First-principles data

| crystal | system | functional | remark | calculated centre of gravity of the impurity band in the band gap above the top of the valence band [eV] | calculated in-gap impurity band minimum (energy above the VBM) [eV] | calculated upper edge of the in-gap impurity band relative to the VBM [eV] | degree of filling of the impurity band in the forbidden gap [%] | Hf-projected weight of the in-gap impurity band [%] | degree of localisation of the in-gap impurity band on the atoms neighbouring Hf [%] |
|---|---|---|---|---|---|---|---|---|---|
| Hf-doped MgZnO2 (Pmc2₁), 6.25% Hf_Zn, 1.3×10²¹ cm⁻³ | ordered alloy, periodically repeated neutral dopants, lattice constants fixed at the undoped r2SCAN values, no SOC | r2SCAN | not checked against measurements | 2.80 | 2.32 | 2.91 | 100 | 3 | 2 |